Simulation summary

Q: What does r2SCAN give for Co3NiFe4 (Im-3m) (-4.5% uniaxial strain along [001])?
A: The density of states N(E) averaged over approximately EF ± 0.2 eV is 0.775 states/eV per atom, the DOS spin polarization near EF is -66.79 % and the highest spin moment of any atom is 3.081 μB.

Q: What does PET-OMat-S (machine-learned potential) give for NiPd (P-6m2)?
A: The bulk elastic modulus is 179 GPa.